Simulation summary

DFT (PBEsol) gives BaCF (C2/m, no. 12) a mean electron effective mass of 0.95 electron masses. DFT (PBEsol) gives SrCaS2 (R-3m, no. 166) a mean electron effective mass of 0.40 electron masses. r2SCAN+D4 gives Ca2As3PN8 (P1, no. 1) a mean electron effective mass of 0.46 electron masses. DFT (PBEsol) predicts that sodium azide (R-3m, no. 166) has a mean electron effective mass of 1.48 electron masses. HLE17 gives SbGaTe3 (P21/m) a mean electron effective mass of 0.15 electron masses. mBEEF gives Cu3VS2Te2 (Cmm2, no. 35) (remark: doubtful) a mean electron effective mass of 1.50 electron masses. DFT (r2SCAN) predicts that KAcPb2Se4 (I4/mmm) has a mean electron effective mass of 0.18 electron masses. vdW-DF predicts that NaK2I3 (P-3m1) has a mean electron effective mass of 0.32 electron masses. DFT (PBEsol) gives HfSi2C3 (P3m1, no. 156) (remark: doubtful) a mean electron effective mass of 0.64 electron masses. DFT-LDA gives Cd2TeSe (P-4m2, no. 115) a mean electron effective mass of 0.04 electron masses. r2SCAN+D3(BJ) gives LaYLuF3Br6 (Cm, no. 8) a mean electron effective mass of 0.98 electron masses. MS-B86bl predicts that CdPb3Ga4O10 (P1, no. 1) has a mean electron effective mass of 0.69 electron masses. hybrid DFT (HSE06) gives Ga2Al2N3P (Cmm2) a mean electron effective mass of 0.25 electron masses. DFT-LDA predicts that Cs2RbKS2 (P-4m2, no. 115) has a mean electron effective mass of 0.33 electron masses. HLE17 gives Au2Ga2Se3S (Pm, no. 6) a mean electron effective mass of 0.47 electron masses. AM05 gives Be2Hg2STe3 (Pmm2, no. 25) (remark: doubtful: the gap is so narrow that the bands may be inverted) a mean electron effective mass of 0.06 electron masses.